DFT results

Sc2Al (space group I4/mmm) / HISS+SOC / V/N 21 Å^3/atom